Simulation summary

Hf3N4 (space group I-43d) was studied in DFT-PBEsol (remark: without LO-TO splitting), where its highest zone-center phonon equals 797 cm-1.